Computed values

When an O atom (bonded to 1 In, 1 Ga and 2 Zn at 1.90 to 2.17 Å) (the higher in coupling of 2 such) in amorphous InGaZnO4 (a-InGaZnO4) (defect-free, quenched sample 5) is calculated with r2SCAN (remark: such values missed their lab check; a learned potential made the glass), the C_Q (e²qQ/h) of ¹⁷O is -2.88 MHz and the quadrupole asymmetry parameter η is 0.54.